Simulation summary

Task: estimate the rev-vdW-DF2 result for MoSeTe in P63mc.
Answer: lattice constant a 3.418 Å, lattice constant c 13.49 Å, density 7.357 g/cm³, mean distance to the nearest neighbour 2.610 Å and mean spacing of the layers 6.747 Å

Q: What does PBE give for GeSiO4 in C2?
A: The lattice constant a is 9.062 Å, the lattice constant b is 5.080 Å and the lattice constant c is 9.031 Å.

Q: What does r2SCAN+rVV10 give for MoNb₂S₈W in Pmm2, No. 25?
A: The lattice constant a is 3.257 Å, the lattice constant b is 12.12 Å and the lattice constant c is 5.649 Å.

Q: What does r2SCAN give for a P atom occupying a N lattice site in CNTi₂ in R3̄m, No. 166 (dopant: P, 25%)?
A: The lattice constant a is 3.101 Å, the lattice constant c is 15.23 Å, the mean distance from the doped site to its 6 nearest neighbours is 2.303 Å and the change in volume per atom is 7.401 %.

Q: What does PBEsol give for La₂LuO₆Y in P3m1, No. 156?
A: The lattice constant a is 3.764 Å, the lattice constant c is 11.78 Å, the density is 7.325 g/cm³, the mean distance to the nearest neighbour is 2.289 Å and the shortest distance between two atoms is 2.148 Å.

Task: estimate the PBEsol result for a Nb atom occupying a Ti lattice site (next to 6 Al and 8 Ti) in Al₃MoTi₄ in Cm, No. 8 (with 25% niobium and -3% equibiaxial strain parallel to (100) in the ordered crystal's frame).
Answer: lattice constant a 10.38 Å, lattice constant b 8.850 Å, lattice constant c 2.724 Å, mean distance from the doped site to its 14 nearest neighbours 2.922 Å and change in volume per atom 0.375 %

Q: What does PBEsol give for an Au atom occupying a Pb lattice site (site 2 of 2) in Pb₃SnTe₄ in P4/mmm, No. 123 (on 1 of 12 sublattice sites)?
A: The lattice constant a is 4.472 Å, the lattice constant c is 12.79 Å, the mean distance from the doped site to its 6 nearest neighbours is 3.023 Å and the change in volume per atom is -2.108 %.

Q: What does r2SCAN+rVV10 give for As substituting for Se (3-fold site) in GeSb2Se2Te2 in R3m (25% As)?
A: The lattice constant a is 4.082 Å, the lattice constant c is 40.52 Å, the mean distance from the doped site to its 3 nearest neighbours is 2.732 Å and the change in volume per atom is -2.098 %.